Calculated properties

1. Fe₂YO₄ (space group C2/m): hybrid DFT (HSE06) hole DOS effective mass 18 m0, effective DOS Nv (T = 300 K) 2e+21 per cm³
2. PdPS (space group Pbcn): r2SCAN+rVV10 hole DOS effective mass 7.0 m0, effective DOS Nv (T = 300 K) 4.7e+20 per cm³, energy offset between the first and second valence bands 0.00 eV
3. VMnBr₄ (space group P2/m): r2SCAN+U+rVV10 hole DOS effective mass 5.5 m0, effective DOS Nv (T = 300 K) 3.3e+20 per cm³, energy separation to the next valence band of the same spin 0.01 eV
4. germanium(II) oxide (GeO) (space group Imm2): r2SCAN+rVV10 hole DOS effective mass 3.0 m0, effective DOS Nv (T = 300 K) 1.3e+20 per cm³, energy offset between the first and second valence bands 1.24 eV
5. CuLiCl₄ (space group P2₁/c): r2SCAN+rVV10 hole DOS effective mass 11 m0, effective DOS Nv (T = 300 K) 9e+20 per cm³, energy offset between the first and second valence bands 0.00 eV
6. Bi2OS2 (space group C2/m): r2SCAN+rVV10 hole DOS effective mass 6.8 m0, effective DOS Nv (T = 300 K) 4.4e+20 per cm³, energy offset between the first and second valence bands 0.17 eV
7. GaAl2Te3 (space group C2/m): r2SCAN+rVV10 hole DOS effective mass 1.7 m0, effective DOS Nv (T = 300 K) 5.6e+19 per cm³, energy offset between the first and second valence bands 0.08 eV
8. Te₂O₃F₂ (space group P-1): r2SCAN+rVV10 hole DOS effective mass 3.1 m0, effective DOS Nv (T = 300 K) 1.4e+20 per cm³, energy offset between the first and second valence bands 0.16 eV
9. MnCa₂Br₆ (space group C2/m): r2SCAN+U+rVV10 hole DOS effective mass 5.7 m0, effective DOS Nv (T = 300 K) 3.5e+20 per cm³, energy separation to the next valence band of the same spin 0.02 eV
10. Sb₄O₅Br₂ (space group P2₁/c): DFT (r2SCAN) hole DOS effective mass 0.69 m0, effective DOS Nv (T = 300 K) 1.4e+19 per cm³, energy offset between the first and second valence bands 0.31 eV
11. HgCuSCl (space group Pmma): r2SCAN+rVV10 hole DOS effective mass 3.5 m0, effective DOS Nv (T = 300 K) 1.6e+20 per cm³, energy offset between the first and second valence bands 0.00 eV
12. magnesium chloride bromide (MgBrCl) (space group P2₁/m): r2SCAN+rVV10 hole DOS effective mass 3.6 m0, effective DOS Nv (T = 300 K) 1.7e+20 per cm³, energy offset between the first and second valence bands 0.00 eV
13. AgAsS₃ (space group Pnma): r2SCAN+rVV10 hole DOS effective mass 2.1 m0, effective DOS Nv (T = 300 K) 7.4e+19 per cm³, energy offset between the first and second valence bands 0.03 eV
14. FrHCl₆ (space group C2/m): r2SCAN+rVV10 hole DOS effective mass 14 m0, effective DOS Nv (T = 300 K) 1.3e+21 per cm³, energy offset between the first and second valence bands 0.00 eV
15. YInS3 (space group Ama2): r2SCAN+rVV10 hole DOS effective mass 1.5 m0, effective DOS Nv (T = 300 K) 4.6e+19 per cm³, energy offset between the first and second valence bands 0.18 eV
16. Li₂Pd(OH)₆·2H₂O (space group P2₁/c): r2SCAN+rVV10 hole DOS effective mass 12 m0, effective DOS Nv (T = 300 K) 9.9e+20 per cm³, energy offset between the first and second valence bands 0.00 eV
17. TiGaInF₆ (space group C2): r2SCAN+U hole DOS effective mass 1.7 m0, effective DOS Nv (T = 300 K) 5.4e+19 per cm³, energy offset between the first and second valence bands 1.69 eV
18. Zn(HSeO₃)₂·2H₂O (space group P2₁/c): r2SCAN+rVV10 hole DOS effective mass 16 m0, effective DOS Nv (T = 300 K) 1.6e+21 per cm³, energy offset between the first and second valence bands 0.00 eV
19. LaSb₃Te₆ (space group P2₁/m): r2SCAN+rVV10 hole DOS effective mass 0.93 m0, effective DOS Nv (T = 300 K) 2.3e+19 per cm³, energy offset between the first and second valence bands 0.11 eV
20. C₆H₄N₄O₃Zn (space group P2₁/c): r2SCAN+rVV10 hole DOS effective mass 13 m0, effective DOS Nv (T = 300 K) 1.2e+21 per cm³, energy offset between the first and second valence bands 0.00 eV
21. NbS₂F₂ (space group P-1): r2SCAN+rVV10 hole DOS effective mass 10 m0, effective DOS Nv (T = 300 K) 7.9e+20 per cm³, energy offset between the first and second valence bands 0.71 eV
22. TcNbS₄ (space group Pm): r2SCAN+rVV10 hole DOS effective mass 1.0 m0, effective DOS Nv (T = 300 K) 2.5e+19 per cm³, energy offset between the first and second valence bands 1.23 eV
23. TcHg₂TlCl₈ (space group P-1): r2SCAN+rVV10 hole DOS effective mass 5.9 m0, effective DOS Nv (T = 300 K) 3.6e+20 per cm³, energy separation to the next valence band of the same spin 0.61 eV
24. GaBiTe (space group Cm): r2SCAN+rVV10 hole DOS effective mass 0.82 m0, effective DOS Nv (T = 300 K) 1.9e+19 per cm³, energy offset between the first and second valence bands 0.49 eV
25. TlLiCl₄ (space group C2/m): r2SCAN+rVV10 hole DOS effective mass 8.4 m0, effective DOS Nv (T = 300 K) 6.1e+20 per cm³, energy offset between the first and second valence bands 0.02 eV
26. NH₆VP₂O₆ (space group Cmc2₁): r2SCAN+U+rVV10 hole DOS effective mass 10 m0, effective DOS Nv (T = 300 K) 8.1e+20 per cm³, energy separation to the next valence band of the same spin 0.00 eV
27. ScSe₂Br₂ (space group P-1): r2SCAN+rVV10 hole DOS effective mass 9.1 m0, effective DOS Nv (T = 300 K) 6.9e+20 per cm³, energy offset between the first and second valence bands 0.36 eV
28. YSe₂H (space group Pmn2₁): r2SCAN+rVV10 hole DOS effective mass 1.3 m0, effective DOS Nv (T = 300 K) 3.7e+19 per cm³, energy offset between the first and second valence bands 0.00 eV
29. Mg₄NCl₅ (space group C2/m): r2SCAN+rVV10 hole DOS effective mass 6.0 m0, effective DOS Nv (T = 300 K) 3.7e+20 per cm³, energy offset between the first and second valence bands 0.28 eV
30. infinite-layer barium cuprate: hybrid DFT (HSE06) hole DOS effective mass 4.2 m0, effective DOS Nv (T = 300 K) 2.2e+20 per cm³
31. bismuth triselenide (Bi₂Se₃) (space group C2/m): r2SCAN+rVV10 hole DOS effective mass 1.5 m0, effective DOS Nv (T = 300 K) 4.5e+19 per cm³, energy offset between the first and second valence bands 0.15 eV
32. MgCaBr₄ (space group P2/m): r2SCAN+rVV10 hole DOS effective mass 2.0 m0, effective DOS Nv (T = 300 K) 7.1e+19 per cm³, energy offset between the first and second valence bands 0.16 eV